Calculated properties

hexagonal germanium dioxide, magnesium-on-germanium substitution (MgGe), charge +2, spin 2, about C1 symmetry, nucleus: Ge with 4 O at 1.72 to 1.82 Å, 3.42 Å from the atom with the most spin by DFT-HSE06 (remark: a lower, rearranged state exists; the ground state is unsure; the isotropic part lacks core polarization) -> isotropic hyperfine coupling A_iso of the ⁷³Ge nucleus 4.29 MHz, ⁷³Ge dipolar hyperfine constant T (A∥ = a_iso + 2T) 0.08 MHz
BAs:Be (F-43m, [Be] = 1.1×10²¹ cm⁻³, 3.12% of the B sublattice), periodic array of neutral dopants, at the undoped r2SCAN lattice, no spin-orbit coupling by LAK on r2SCAN geometries (remark: not checked against measurements) -> free-hole-to-acceptor ratio p/NA 1
amorphous SiO2 with 4.1 OH per nm², reaction O-H* + O-Ni(acac)* → (O)2Ni* + Hacac (later ligand exchange; following O-H* + Ni(acac)2 → O-Ni(acac)* + Hacac; the grafted Ni is bonded to one O, one OH and one Si of the surface), 1.45 nm² cell by RPBE//r2SCAN+rVV10 (remark: not checked against measurements; a structure isn't fully relaxed; one patch of a glass that a learned potential made) -> reaction energy to the separated products at the best site found 1.62 eV
gallium nitride (GaN), tantalum-on-gallium substitution (TaGa), charge +1, spin 1/2, about Cs symmetry, nucleus: Ta with 4 N at 1.98 to 2.05 Å, part of the defect and with the most spin by DD-PBE0 on HSE06 geometries -> site spin magnetisation (Voronoi-cell integration) 0.673 electrons
clean TiN(100), ordered monolayer of the phosphonic acid C7H9O3P (R-PO(OH)2 → RPO3H* + ½ H2, R = benzyl), 3.2 molecules per nm², 2 per cell by rev-vdW-DF2 (remark: not checked against measurements) -> energy change per molecule on reaction of the gas with the uncoated surface (negative if energy is released) -3.37 eV, area-normalised energy of reaction between the uncoated substrate and the vapour (negative when exothermic) -10.8 eV/nm², bare-surface work function Φ0 3.19 eV
barium-doped tetragonal Hf0.5Zr0.5O2 (space group P42/nmc) with Ba on 3.12% of its cation sites and compensating vacancies on 1.56% of its O sites, clamped to the polar phase's (001) plane at +3% biaxial strain, in its own lowest orientation, one quasi-random Zr16Hf15BaO63 cell by r2SCAN+rVV10 (remark: this method missed its lab check; the tetragonal cell is distorted, and is tetragonal only on average) -> relative energy with respect to the ferroelectric Pca2_1 film 50.5 meV per formula unit
amorphous Al2O3 with fluorine, reconstructed, one impact of a neutral 35 eV Ar atom, incident along the normal, on a line that passes 1.32 Å from F 0.7 Å above the top and 1.45 Å from Al 0.5 Å below the top, slab at 0 K by DFT-r2SCAN (remark: not checked against measurements; one trajectory, not a mean; a learned potential made the glass) -> reaction energy for initial slab + free projectile → relaxed slab + outgoing species at rest 0.66 eV
CdF2(111), reaction Cd* + F* + Sn(acac)2(g) → Cd(acac)* + SnF(acac)(g) at a top Cd atom (originally bonded to 7 F), 1.50 nm² cell by rev-vdW-DF2//r2SCAN+rVV10 (remark: not checked against measurements) -> reaction energy of the ligand's uptake -0.08 eV
amorphous In-Ga-Zn oxide (In:Ga:Zn = 1:4:1), Ga atom (bonded to 5 O at 1.82 to 1.99 Å), defect-free, quenched sample 5 by HSE06 on r2SCAN geometries (remark: such values missed their lab check; a learned potential made the glass; the sign means little, as η is near 1) -> ⁷¹Ga C_Q -17.1 MHz
the aqueous reaction H3PO4 + Y(OH)2(OYF2(H2O))(H2O) → YF2(OP(O)(OH)2)(H2O) + Y(OH)3(H2O), undissociated molecules at 1 mol/L in pure water, no explicit solvent by ωB97M-V/SMD//B3LYP-D4 (remark: checked against only a few measurements) -> Gibbs free energy of reaction at 25 °C -25.3 kJ mol⁻¹, electronic energy change of the reaction -21.8 kJ mol⁻¹
am-InGaZnO4, O atom (bonded to 2 Ga and 1 Zn; 3.01 Å from the defect) at an O vacancy (charge +2; the missing O was bonded to 1 In, 1 Ga and 2 Zn; nearest metals Zn at 1.9 Å, Ga at 2.0 Å, Zn at 2.4 Å, In at 2.5 Å and Ga at 3.2 Å) by DFT-r2SCAN (remark: such values missed their lab check; a learned potential made the glass) -> ¹⁷O QCC (C_Q) 6.13 MHz, quadrupole asymmetry parameter η 0.46
diffusion of the interstitial C along the coincidence interface of RhAl(110) with O-terminated α-quartz SiO2(0001), matched at 10:6 surface cells, rotated by 0°, SiO2 strained by 0.9% and -1.1% by DFT-r2SCAN (remark: this method missed its lab check; an idealized interface; metastable, as the host can rebuild around the defect) -> defect segregation energy, E_seg, from the RhAl bulk to the boundary (negative for attraction) -4.10 eV
tungsten carbide (WC) [P-6m2], argon interstitial defect (Ar_i), most stable site, Ar taken from Ar gas by PBEsol on rescaled r2SCAN geometries (remark: not checked against measurements; the small cell strains the interstitial, raising its energy) -> solution energy without ZPE correction 15.61 eV, dissolution energy with r2SCAN zero-point correction 15.68 eV
gaseous InH2(SiMe3), name: dihydrido(trimethylsilyl)indium by G0W0@ωB97X-D3(BJ)//ωB97X-D3(BJ) -> ionisation energy of occupied level 1, counted from the highest, degenerate levels grouped 8.7 eV
polar orthorhombic (Pca21) Hf0.25Zr0.75O2 with Ti on 6.25% of the cation sites, stress-free, one quasi-random Zr23Hf7Ti2O64 cell by r2SCAN+rVV10 -> mean static relative permittivity at constant strain 26.5, ε11^S (static, a = long axis) 22.3, ε22^S (static) 28.8, εcc(0) at fixed strain, c being the polar axis 28.4
silicon (Si), substitutional gallium atom paired with a substitutional gold atom (GaSi–AuSi), net spin 2 μB at charge 0 and 1 μB at charge -1 by HISS (remark: the spin is unsure; this method missed its lab check) -> (1−/0) acceptor level above the valence band 0.83 eV, (1−/0) acceptor level below the conduction band 0.59 eV
thermal atomic layer deposition of Ti5Si3 from Ti(CH3)Cl3, followed by SiHCl3 and then H2, on the mixed Si/Ti-terminated Ti5Si3(0001) surface, doses: 10 Pa for 2 s then 100 Pa for 10 s then 100 Pa for 10 s, with 5 s purges by a mean-field microkinetic model on r2SCAN+rVV10//rev-vdW-DF2 (worse than guessing on published processes) (remark: this model missed its lab check; growth from the precursor alone may be false; the model has no sink for the precursor's carbon, so any that stays limits growth; some by-products' volatility is assumed; saturation is unsure, as dense layers rebuild the surface; etching, with solid TiC favoured; that may be false, as this functional puts deposition too far uphill) -> net Si atom uptake per ALD cycle at 400 °C -0.15 atoms/nm², net Ti atom uptake per ALD cycle at 400 °C -0.25 atoms/nm²
uncovered, distorted (100) face of TaN in its cubic phase, surface Ta atom (bonded to 5 N, and to S of the adsorbate; 0.6 Å below the adsorbate-free surface's top heavy atom) beside intact adsorbed BuSH, coverage 0.65 per nm² by r2SCAN on r2SCAN+rVV10 geometries (remark: the thin slab distorts; the surface is metastable, as it has a lower form) -> ground-state Bader charge of Ta 1.82 e, Bader atomic charge q(Ta) in the core-hole final state, hole charge counted 1.32 e
HfZrO4 [Pc], C on O's site next to Ti on Hf's site, polar orthorhombic phase, Hf and Zr in alternate (001) planes, charge -1, spin 1/2, on the O site with 2 Hf and 1 Zr at a mean 2.11 Å, about C1 symmetry, nucleus: Zr with 6 O at 2.03 to 2.32 Å and 1 C at 2.27 Å, 2.27 Å from the atom with the most spin by r2SCAN on HSE06 geometries (remark: hardly checked against measurements for such a metal; this charge is never the stable one; the isotropic part lacks core polarization; in a test radical the isotropic part was over 25% off the all-electron value) -> Zr-91 spin-dipolar hyperfine constant A_dip (A∥ = A_iso + 2A_dip) -1.85 MHz
F/Ru(0001), the most weakly bound atom of an adsorbed layer of 5.2 F atoms/nm² (3 per cell), with the others left on the surface, most stable site by rev-vdW-DF2 -> height h of F above the top atoms of the bare surface 1.66 Å, F–Ru nearest-neighbour distance 2.27 Å, r(F···F) to the closest other F in the layer 4.69 Å, Bader charge on F -0.64 e
CHCHNH(a) → CHCHN(a) + H(a) on the Al-terminated (10-11) face of Ni2Al3 by rev-vdW-DF2 (remark: not checked against measurements) -> surface reaction energy ΔE, each adsorbate in its own cell 0.10 eV
(-111)-oriented monoclinic HfO2 with a hydroxylated surface holding 2.3 terminal OH, 2.3 bridged OH and 2.3 H2O per square nanometre, C atom (in C12H33HfN4; bonded to 2 H, N and C; one of 4 alike) of reacted Hf(NEtMe)4 (turned into C12H33HfN4 (with H from the slab, on Hf and O)), coverage 0.76 per nm² by PBEsol ΔSCF on r2SCAN+rVV10 geometries (remark: its lab check passed, but had no case like this; other products may be lower) -> C 1s BE (vs. E_vac of the adsorbate-free surface, one-point calibration to experiment) 290.48 eV
TaSi2 [P6222], added Na atom, having taken the site of one Si, which it pushed off by DFT-r2SCAN -> μ(Na) 0 Bohr magnetons, defect relaxation volume 23.9 Å³, minimum Na-Si distance 2.31 Å, minimum Na-Ta distance 2.54 Å
amorphous In-Ga-Zn oxide (In:Ga:Zn = 3:2:1), O atom (bonded to 3 In; 3.18 Å from the defect) at an O vacancy holding one H (charge -1; as H on metal; the missing O was bonded to 2 In and 2 Ga; nearest metals Ga at 1.6 Å, Ga at 1.7 Å, In at 2.5 Å, In at 2.9 Å and In at 3.5 Å) by LAK on r2SCAN geometries (remark: such values missed their lab check; a learned potential made the glass; metals trap two of the electrons, and in HSE06 such forms are almost never as stable as charge +1; includes a lasting rearrangement of the glass) -> ¹⁷O QCC (C_Q) 4.80 MHz